{"compound": "LuWO₄", "space_group": "P2/c", "system": "biaxially strained by +2.4% in the (010) plane", "method": "GGA-PBEsol", "frequency of the lowest Γ-point optical mode (negative values denote imaginary frequencies) [cm⁻¹]": 76.47}
{"compound": "MgTl₂Se₄", "space_group": "P4̄2m", "method": "LDA", "calculated minimum direct band gap [eV]": 0.192}
{"compound": "SrTiF₅", "space_group": "C2/c", "method": "HLE17", "largest atomic spin magnetic moment [μ_B]": 0.953}
{"compound": "In₂Ga₂BAs₅", "space_group": "I4̄m2", "system": "+3% uniaxial deformation along [110]", "method": "GGA-PBEsol", "frequency of the lowest Γ-point optical mode (negative values denote imaginary frequencies) [cm⁻¹]": 43.38}
{"compound": "KIrSe₂", "space_group": "R3m", "method": "rev-vdW-DF2", "elastic-constant Debye temperature TD [K]": 247.4}
{"compound": "HfZr₅Ga₃N₃", "space_group": "Cm", "method": "GAM", "near-Fermi-level density of states (DOS, window half-width ≈ 0.4 eV) [states/eV per atom]": 0.377, "energy relative to the composition-weighted average of Hf₂GaN and Zr₂GaN in their R3m forms [meV per atom]": 0.220}
{"compound": "Ta₂WTi₂", "space_group": "I4mm", "method": "PET-OMat-S (machine-learned potential)", "bulk modulus B0 [GPa]": 153}
{"compound": "strontium trisulfide", "space_group": "P4̄2₁m", "method": "WC", "CBM effective mass [m_0]": 0.56}